crystal	space group	theory	result
FeRh6Ga5	Cmmm	r²SCAN	3d orbital population per Fe atom (occupied states) 6.4; occupied Fe 3d band centre relative to EF -4.08 eV; 4d orbital population per Rh atom (occupied states) 8.4; occupied Rh 4d band centre relative to EF -3.22 eV; 4s orbital population per Ga atom (occupied states) 1.0; occupied Ga 4s band centre relative to EF -8.23 eV
Ca5Mo2N7	P-1	r²SCAN	4d orbital population per Mo atom (occupied states) 4.0; DOS-weighted average of E − E_VBM over occupied Mo 4d states -4.33 eV; 2p orbital population per N atom (occupied states) 4.4; DOS-weighted average of E − E_VBM over occupied N 2p states -3.01 eV
NiTeSe	Pmn21	r²SCAN	4p orbital population per Se atom (occupied states) 4.5; occupied Se 4p band centre relative to EF -4.23 eV
V2O(PO4)2	Pnma	r²SCAN+U	3d orbital population per V atom (occupied states) 2.9; DOS-weighted average of E − E_VBM over occupied V 3d states -3.49 eV; 3p orbital population per P atom (occupied states) 1.0; DOS-weighted average of E − E_VBM over occupied P 3p states -6.26 eV; 2p orbital population per O atom (occupied states) 4.9; DOS-weighted average of E − E_VBM over occupied O 2p states -3.94 eV
Cr2B	Pnma	r²SCAN	3d orbital population per Cr atom (occupied states) 5.1; occupied Cr 3d band centre relative to EF -2.77 eV; 2p orbital population per B atom (occupied states) 2.6; occupied B 2p band centre relative to EF -4.08 eV
Na3Y2CrO6	C2/m	r²SCAN+U	4d orbital population per Y atom (occupied states) 1.3; DOS-weighted average of E − E_VBM over occupied Y 4d states -2.92 eV; 3d orbital population per Cr atom (occupied states) 4.1; DOS-weighted average of E − E_VBM over occupied Cr 3d states -1.84 eV; 2p orbital population per O atom (occupied states) 5.1; DOS-weighted average of E − E_VBM over occupied O 2p states -2.31 eV
γ-PbGe4O9	-	r²SCAN	6s orbital population per Pb atom (occupied states) 1.9; DOS-weighted average of E − E_VBM over occupied Pb 6s states -4.81 eV; 6p orbital population per Pb atom (occupied states) 0.8; DOS-weighted average of E − E_VBM over occupied Pb 6p states -2.89 eV; 4s orbital population per Ge atom (occupied states) 0.6; DOS-weighted average of E − E_VBM over occupied Ge 4s states -7.55 eV
AgCoRuF6	P-31c	r²SCAN+U	4d orbital population per Ag atom (occupied states) 9.9; DOS-weighted average of E − E_VBM over occupied Ag 4d states -1.60 eV; 3d orbital population per Co atom (occupied states) 7.1; DOS-weighted average of E − E_VBM over occupied Co 3d states -3.67 eV; 4d orbital population per Ru atom (occupied states) 6.0; DOS-weighted average of E − E_VBM over occupied Ru 4d states -2.31 eV
Sc2RuGa8	P4/mmm	r²SCAN	3d orbital population per Sc atom (occupied states) 2.1; occupied Sc 3d band centre relative to EF -2.27 eV; 4d orbital population per Ru atom (occupied states) 7.6; occupied Ru 4d band centre relative to EF -2.56 eV; 4s orbital population per Ga atom (occupied states) 1.1; occupied Ga 4s band centre relative to EF -6.61 eV
Mg3NiRh2Sn3	P-62m	r²SCAN	5p orbital population per Sn atom (occupied states) 3.1; occupied Sn 5p band centre relative to EF -3.47 eV
ZrRhSi	P-62m	r²SCAN	4d orbital population per Zr atom (occupied states) 3.1; occupied Zr 4d band centre relative to EF -2.70 eV; 4d orbital population per Rh atom (occupied states) 8.3; occupied Rh 4d band centre relative to EF -3.19 eV; 3p orbital population per Si atom (occupied states) 3.0; occupied Si 3p band centre relative to EF -3.57 eV
ZnNiPdF6	P-31c	r²SCAN+U	2p orbital population per F atom (occupied states) 5.7; DOS-weighted average of E − E_VBM over occupied F 2p states -3.93 eV
NiPdGaF6	C2/c	r²SCAN+U	4p orbital population per Ga atom (occupied states) 0.5; DOS-weighted average of E − E_VBM over occupied Ga 4p states -7.51 eV; 2p orbital population per F atom (occupied states) 5.6; DOS-weighted average of E − E_VBM over occupied F 2p states -6.21 eV
FeIn2S4	Fd-3m	r²SCAN	3d orbital population per Fe atom (occupied states) 6.3; DOS-weighted average of E − E_VBM over occupied Fe 3d states -3.48 eV; 5s orbital population per In atom (occupied states) 0.9; DOS-weighted average of E − E_VBM over occupied In 5s states -7.12 eV; 5p orbital population per In atom (occupied states) 1.5; 3p orbital population per S atom (occupied states) 4.8
KGaSe3	P1	r²SCAN+rVV10	3p orbital population per K atom (occupied states) 6.0; DOS-weighted average of E − E_VBM over occupied K 3p states -13.57 eV; 4s orbital population per Ga atom (occupied states) 1.0; DOS-weighted average of E − E_VBM over occupied Ga 4s states -6.99 eV; 4p orbital population per Ga atom (occupied states) 1.8; 4p orbital population per Se atom (occupied states) 4.5
LaCoC2	Amm2	r²SCAN	5d orbital population per La atom (occupied states) 1.9; occupied La 5d band centre relative to EF -3.50 eV; 4f orbital population per La atom (occupied states) 0.2; occupied La 4f band centre relative to EF -2.13 eV; 3d orbital population per Co atom (occupied states) 7.8; occupied Co 3d band centre relative to EF -1.65 eV
Pt2NbGa	P6_3/mmc	r²SCAN	5d orbital population per Pt atom (occupied states) 8.8; occupied Pt 5d band centre relative to EF -4.66 eV; 4d orbital population per Nb atom (occupied states) 4.1; occupied Nb 4d band centre relative to EF -3.30 eV; 4s orbital population per Ga atom (occupied states) 1.2; occupied Ga 4s band centre relative to EF -8.02 eV
Zr3TaNi2	Fmm2	r²SCAN	4d orbital population per Zr atom (occupied states) 3.2; occupied Zr 4d band centre relative to EF -1.77 eV; 5d orbital population per Ta atom (occupied states) 4.0; occupied Ta 5d band centre relative to EF -1.68 eV; 3d orbital population per Ni atom (occupied states) 8.8; occupied Ni 3d band centre relative to EF -2.49 eV
La2Pd4AuSn3	P-4m2	r²SCAN	5d orbital population per Au atom (occupied states) 9.7; occupied Au 5d band centre relative to EF -4.48 eV; 5s orbital population per Sn atom (occupied states) 1.4; occupied Sn 5s band centre relative to EF -7.70 eV; 5p orbital population per Sn atom (occupied states) 2.8; occupied Sn 5p band centre relative to EF -2.76 eV
ScCoAs	Pnma	r²SCAN	3d orbital population per Sc atom (occupied states) 2.0; occupied Sc 3d band centre relative to EF -2.55 eV; 3d orbital population per Co atom (occupied states) 7.9; occupied Co 3d band centre relative to EF -2.00 eV; 4s orbital population per As atom (occupied states) 1.5; occupied As 4s band centre relative to EF -12.28 eV
CrPd2Pt9	P4/mmm	r²SCAN	3d orbital population per Cr atom (occupied states) 4.8; occupied Cr 3d band centre relative to EF -2.23 eV; 4d orbital population per Pd atom (occupied states) 9.2; occupied Pd 4d band centre relative to EF -2.79 eV; 5d orbital population per Pt atom (occupied states) 8.9; occupied Pt 5d band centre relative to EF -3.43 eV
C14H16CuN8O10	P-1	r²SCAN+rVV10	2p orbital population per N atom (occupied states) 3.5; DOS-weighted average of E − E_VBM over occupied N 2p states -5.34 eV; 1s orbital population per H atom (occupied states) 0.5; DOS-weighted average of E − E_VBM over occupied H 1s states -7.61 eV
Ce2Sc2Si2C	I4/mmm	r²SCAN	2p orbital population per C atom (occupied states) 3.3; occupied C 2p band centre relative to EF -2.29 eV
ZrTi2Ir3	P4/mmm	r²SCAN	4d orbital population per Zr atom (occupied states) 3.1; occupied Zr 4d band centre relative to EF -2.56 eV; 3d orbital population per Ti atom (occupied states) 2.8; occupied Ti 3d band centre relative to EF -3.42 eV; 5d orbital population per Ir atom (occupied states) 7.9; occupied Ir 5d band centre relative to EF -3.80 eV